Calculations on an Au-for-Pd substitution in Y₂PdGa (space group No. 11) (site fraction 1/8) with PBEsol yield an electronic density of states near the Fermi level (within about 0.4 eV) of 0.676 states/eV per atom.